{"compound": "TiAlN2", "space_group": "I41/amd", "system": "Br trapped at a vacancy of Ti, Br next to 6 N and 3 Ti and 1 Al, one Al atom moved from its own site to a site of Ti, including the vacancy's formation, Br taken from HBr with release of H2, removed Ti referred to the pure element", "method": "r2SCAN meta-GGA", "remark": "not checked against measurements", "solution energy without ZPE correction [eV]": 10.56, "ZPE-corrected solution energy [eV]": 10.58}
{"compound": "AlOs", "space_group": "Pm3̄m", "system": "Al-site Sb, chemical-potential range limited by precipitation of the pure elements or by vacancies forming spontaneously, without other compounds as competing phases", "method": "optB86b-vdW on r²SCAN geometries", "remark": "not checked against measurements", "Sb impurity formation energy in the Os-rich limit, referenced to bulk Sb [eV]": 1.17, "Sb impurity formation energy in the Al-rich limit, referenced to bulk Sb [eV]": 1.90}
{"compound": "tungsten disilicide", "space_group": "I4/mmm", "system": "interstitial F, most stable configuration, F chemical potential from HF (reactant) and H₂ (product)", "method": "RPBE on rescaled r²SCAN geometries", "remark": "not checked against measurements", "solution energy without ZPE correction [eV]": 5.89, "energy of dissolution (r2SCAN ZPVE included) [eV]": 5.86}
{"compound": "molybdenum phosphide", "space_group": "P6̄m2", "system": "interstitial Na", "method": "r2SCAN meta-GGA", "remark": "not checked against measurements", "heat of solution of Na from bulk sodium [eV]": 7.51}
{"compound": "ruthenium monosilicide", "space_group": "Pm3̄m", "system": "Si-site Sb, chemical-potential range limited by precipitation of the pure elements or by vacancies forming spontaneously, without other compounds as competing phases", "method": "optB86b-vdW on r²SCAN geometries", "remark": "not checked against measurements", "Sb impurity formation energy in the Ru-rich limit, referenced to bulk Sb [eV]": 2.18, "Sb impurity formation energy in the Si-rich limit, referenced to bulk Sb [eV]": 2.78}
{"compound": "one extra Ag atom in organosilicate glass (SiCOH) with a 1:1 methyl:Si ratio", "system": "q = -1, EF = Eg/2 above the VBM, average of the lowest-energy sites of all cells", "method": "r2SCAN meta-GGA", "remark": "not checked against measurements; the glass is a bond-switching model", "heat of solution relative to bulk Ag [eV]": 3.82, "formation energy with μ_Ag set to the energy of an isolated Ag atom [eV]": 0.95}
{"compound": "purple gold", "space_group": "Fm3̄m", "system": "Au-site Li", "method": "optB86b-vdW on r²SCAN geometries", "remark": "not checked against measurements", "defect formation energy of dissolved Li, chemical potentials fixed by bulk Li and bulk Au [eV]": 2.22}
{"compound": "AlCTi₂", "space_group": "P6₃/mmc", "system": "Al-site Sc", "method": "r2SCAN meta-GGA", "remark": "not checked against measurements", "defect formation energy of dissolved Sc, chemical potentials fixed by bulk Sc and bulk Al [eV]": 1.14}
{"compound": "Al₃Ru₂", "space_group": "I4/mmm", "system": "Ru-site Re, chemical-potential range limited by precipitation of the pure elements or by vacancies forming spontaneously, without other compounds as competing phases", "method": "PBEsol on r²SCAN geometries", "remark": "not checked against measurements", "Re impurity formation energy in the Ru-rich limit, referenced to bulk Re [eV]": 1.79, "Re impurity formation energy in the Al-rich limit, referenced to bulk Re [eV]": 0.12}
{"compound": "Ni2Si", "space_group": "Pnma", "system": "interstitial Na", "method": "RPBE on r²SCAN geometries", "remark": "not checked against measurements; the whole cell distorts, so it may depend on the cell's size; it pushes an atom of Ni off its site", "heat of solution of Na from bulk sodium [eV]": 4.93}
{"compound": "interstitially incorporated Rh in amorphous SrTiO₃", "system": "q = +1, EF = Eg/2 above the VBM, average of the lowest-energy sites of all cells", "method": "HSE06 on r²SCAN geometries", "remark": "not checked against measurements; a learned potential made the glass", "formation energy with μ_Rh set to the energy of an isolated Rh atom [eV]": -3.60}
{"compound": "interstitially incorporated Ge in amorphous ZrO₂", "system": "q = +1, EF = Eg/2 above the VBM, average of the lowest-energy sites of all cells", "method": "PBEsol on r²SCAN geometries", "remark": "not checked against measurements; a learned potential made the glass; charge or spin leaves the guest in some cells", "heat of solution relative to bulk Ge [eV]": 1.09, "formation energy with μ_Ge set to the energy of an isolated Ge atom [eV]": -3.06}
{"compound": "Al₃Ni₂", "space_group": "P3̄m1", "system": "B bound to the Ni vacancy, B coordination: 8 Al + 3 Ni, vacancy E_f included, reference states: α-B (rhombohedral) and pure Ni", "method": "r²SCAN+rVV10 on rescaled r²SCAN geometries", "remark": "not checked against measurements", "solution energy without ZPE correction [eV]": 2.48}
{"compound": "one extra Ti atom in 7% F fluorosilicate glass (SiOF)", "system": "for q = 0, averaged over cells with only the lowest-energy site of each counted", "method": "DD-PBE0 on r²SCAN geometries", "remark": "not checked against measurements; the glass is a bond-switching model", "formation energy with μ_Ti set to the energy of an isolated Ti atom [eV]": -1.88}
{"compound": "extra tungsten atom in organosilicate glass (SiCOH) with one methyl group per three Si", "system": "q = +1, EF = Eg/2 above the VBM, average of the lowest-energy sites of all cells", "method": "r²SCAN+rVV10 on r²SCAN geometries", "remark": "not checked against measurements; the glass is a bond-switching model", "heat of solution relative to bulk W [eV]": 5.74, "formation energy with μ_W set to the energy of an isolated W atom [eV]": -2.61}
{"compound": "an extra Be atom in fluorosilicate glass (SiOF) with 7% F", "system": "charge +1, Fermi level at mid-gap, mean over cells' lowest sites", "method": "r²SCAN+rVV10 on r²SCAN geometries", "remark": "not checked against measurements; the glass is a bond-switching model", "heat of solution relative to bulk Be [eV]": 1.66, "formation energy with μ_Be set to the energy of an isolated Be atom [eV]": -2.22}
{"compound": "zirconium diboride", "space_group": "P6/mmm", "system": "B-site Zn, chemical-potential range limited by precipitation of the pure elements or by vacancies forming spontaneously, without other compounds as competing phases", "method": "r2SCAN meta-GGA", "remark": "not checked against measurements; may not be converged with the cell's size", "Zn impurity formation energy in the Zr-rich limit, referenced to bulk Zn [eV]": 1.17, "Zn impurity formation energy in the B-rich limit, referenced to bulk Zn [eV]": 2.77}
{"compound": "niobium trialuminide", "space_group": "I4/mmm", "system": "Al-site Mn, lowest-energy inequivalent site, rich limits bounded by the elemental phases or spontaneous vacancy formation, competing compounds not considered", "method": "optB86b-vdW on r²SCAN geometries", "remark": "not checked against measurements", "Mn impurity formation energy in the Nb-rich limit, referenced to bulk Mn [eV]": 0.53, "Mn impurity formation energy in the Al-rich limit, referenced to bulk Mn [eV]": 1.09}
{"compound": "ditantalum nitride", "space_group": "P3̄1m", "system": "Ta-site Pt, chemical-potential range limited by precipitation of the pure elements or by vacancies forming spontaneously, without other compounds as competing phases", "method": "RPBE on r²SCAN geometries", "remark": "not checked against measurements", "Pt impurity formation energy in the Ta-rich limit, referenced to bulk Pt [eV]": 2.25, "Pt impurity formation energy in the N-rich limit, referenced to bulk Pt [eV]": 1.07}
{"compound": "zirconium mononitride", "space_group": "Fm3̄m", "system": "interstitial Ge", "method": "PBEsol on r²SCAN geometries", "remark": "not checked against measurements; it pushes an atom of N off its site", "heat of solution of Ge from bulk germanium [eV]": 8.19}
{"compound": "Ni3Si", "space_group": "Pm-3m", "system": "Sc on Ni's site", "method": "RPBE on r²SCAN geometries", "remark": "not checked against measurements", "defect formation energy of dissolved Sc, chemical potentials fixed by bulk Sc and bulk Ni [eV]": 0.34}
{"compound": "interstitially incorporated Au in amorphous TiB₂", "system": "relaxation started from the biggest holes in the network, averaged over sites", "method": "r2SCAN meta-GGA", "remark": "not checked against measurements; a learned potential made the glass; the glass settled further at some sites", "heat of solution relative to bulk Au [eV]": 0.99}
{"compound": "cobalt disilicide", "space_group": "Fm3̄m", "system": "interstitial B, ground-state site, B displaces host Co from its site, 8-fold Si coordination, ejected Co off the lattice, B supplied by B₂H₆, H₂ released", "method": "RPBE on rescaled r²SCAN geometries", "remark": "not checked against measurements; the lowest interstitial has a host atom off its site, which may take a high barrier to reach; in the undisturbed crystal it would dissolve less, bind to vacancies much more strongly and perhaps move faster", "solution energy without ZPE correction [eV]": 1.01, "energy of dissolution (r2SCAN ZPVE included) [eV]": 0.66}
{"compound": "Ti2AlN", "space_group": "P63/mmc", "system": "interstitial Mn", "method": "RPBE on r²SCAN geometries", "remark": "not checked against measurements", "heat of solution of Mn from bulk manganese [eV]": 2.33}
{"compound": "NbC", "space_group": "Fm-3m", "system": "interstitial Os", "method": "RPBE on r²SCAN geometries", "remark": "not checked against measurements; the ideal crystal is unstable in this method", "heat of solution of Os from bulk osmium [eV]": 8.55}
{"compound": "hafnium diboride", "space_group": "P6/mmm", "system": "B-site Co, chemical-potential range limited by precipitation of the pure elements or by vacancies forming spontaneously, without other compounds as competing phases", "method": "r2SCAN meta-GGA", "remark": "not checked against measurements; may not be converged with the cell's size", "Co impurity formation energy in the Hf-rich limit, referenced to bulk Co [eV]": 1.24, "Co impurity formation energy in the B-rich limit, referenced to bulk Co [eV]": 2.84}
{"compound": "an extra Ni atom in amorphous SiOₓ with x = 1.75", "system": "charge +1, Fermi level at mid-gap, mean over cells' lowest sites", "method": "HSE06 on r²SCAN geometries", "remark": "not checked against measurements; the glass is a bond-switching model", "formation energy with μ_Ni set to the energy of an isolated Ni atom [eV]": -1.30}
{"compound": "osmium", "space_group": "P6₃/mmc", "system": "substitutional Pt", "method": "PBEsol on r²SCAN geometries", "remark": "not checked against measurements", "heat of solution of Pt from bulk platinum [eV]": 0.44}
{"compound": "interstitially incorporated Ag in amorphous Al₃O₃N", "system": "q = +1, EF = Eg/2 above the VBM, average of the lowest-energy sites of all cells", "method": "r²SCAN+rVV10 on r²SCAN geometries", "remark": "not checked against measurements; a learned potential made the glass", "heat of solution relative to bulk Ag [eV]": 1.59, "formation energy with μ_Ag set to the energy of an isolated Ag atom [eV]": -1.58}
{"compound": "interstitially incorporated Sb in amorphous W₂C", "system": "relaxation started from the biggest holes in the network, averaged over sites", "method": "PBEsol on r²SCAN geometries", "remark": "not checked against measurements; a learned potential made the glass; an estimate, as the glass settled further at some sites", "heat of solution relative to bulk Sb [eV]": 2.35}
{"compound": "elemental silver", "space_group": "Fm3̄m", "system": "substitutional Ru", "method": "optB86b-vdW on r²SCAN geometries", "remark": "not checked against measurements", "heat of solution of Ru from bulk ruthenium [eV]": 1.94}
{"compound": "Ti2CN", "space_group": "I41/amd", "system": "interstitial O, most stable site, O takes a site of N and pushes that atom out, O next to 6 Ti and 1 C, one N atom moved from its own site to a site of C, host C displaced off the lattice sites, O taken from O2 gas", "method": "RPBE on rescaled r²SCAN geometries", "remark": "not checked against measurements; the lowest interstitial has a host atom off its site, which may take a high barrier to reach; in the undisturbed crystal it would dissolve less, bind to vacancies much more strongly and perhaps move faster", "solution energy without ZPE correction [eV]": 0.86, "energy of dissolution (r2SCAN ZPVE included) [eV]": 0.89}